| Crystal | Theory | Remark | Result |
|---|---|---|---|
| surface decomposition of MoO$_{2}$I* to MoOI* + O* on the Si termination of tetragonal-phase MoSi$_{2}$(112) | harmonic transition-state theory on r²SCAN+rVV10//rev-vdW-DF2 | the same calculation in rev-vdW-DF2 missed its lab check on barriers; the surface itself rearranges; only an estimate, as no saddle converged | log10 of the forward rate constant in s⁻¹ at 200 °C 5.7; log10 of the forward rate constant in s⁻¹ at 300 °C 6.9; log10 of the forward rate constant in s⁻¹ at 400 °C 7.8 |
| reaction Al(CH3CH(CH2)CH3)Cl* → AlCl* + CH3CH(CH2)CH3* on Al-terminated θ-CuAl2(001) | harmonic transition-state theory on r²SCAN+rVV10//rev-vdW-DF2 | the same calculation in rev-vdW-DF2 missed its lab check on barriers | log10 of the forward rate constant in s⁻¹ at 200 °C 5.5; log10 of the forward rate constant in s⁻¹ at 300 °C 6.8; log10 of the forward rate constant in s⁻¹ at 400 °C 7.7; lg(k$_{rev}$/s⁻¹) at 300 °C, site-normalised, unit coverages 10.5 |